Computed values

crystal	symmetry	functional	volume [Å³/atom]
Mo2HfN3	C2/m	r²SCAN	10.6